{"formula": "α-cristobalite SiO2(101) with 4.9 single silanols per nm²", "case": "band of the O-H stretch of weakly hydrogen-bonded OH bonded to Si (the higher in wavenumber of 2 such; 2 modes per cell) at the reacting site before the step O-H* + HfCp(NMe2)3 → O-Hf(NMe2)3* + CpH, 1.6 nm² cell", "xc": "DFT-PBEsol", "remark": "not checked against measurements", "per-cell infrared absorption intensity for light polarized normal to the surface [km/mol]": 3.4}